Crystal & Space group & Method & Result \\
\hline
O$_{6}$PbSrZr$_{2}$ & Amm2 & DFT-PBE & lattice constant a 8.348 Å; lattice constant b 5.901 Å; lattice constant c 6.016 Å; density 6.424 g/cm³; mean distance to the nearest neighbour 2.142 Å; shortest distance from Pb to another atom 2.360 Å \\
tetragonal NbHfGe$_{2}$O$_{8}$ & I$\bar{4}$m2, #119 & DFT (LDA) & formation energy -2.58 eV/atom \\